DFT results

compound & case & method & remark & segregation energy from an interstitial site in bulk NiSi2 (negative if bound) (most stable site) [eV] \\
\hline
interstitial F at the Σ5 (310)[001] symmetric tilt grain boundary in fluorite NiSi2 & one solute atom per 0.92 nm² & RPBE & not checked against measurements & -2.13 \\